Computed values

C (Fd-3m), Ge on C's site at the perfect 60° dislocation, Burgers vector 1/2⟨110⟩, line along ⟨110⟩, glide plane (111), core structure: glide set, with a 5/7 ring and its core atoms paired along the line, one defect per 10.1 Å of line; r2SCAN; distance from Ge to its nearest atom (at the core, charge 0) 1.81 Å; Löwdin charge of Ge (at the core, charge 0) 0.95 e; distance of its best site from the core's centre (charge 0) 1.7 Å; excess Voronoi volume of its best site in the clean core (charge 0) 23.7 %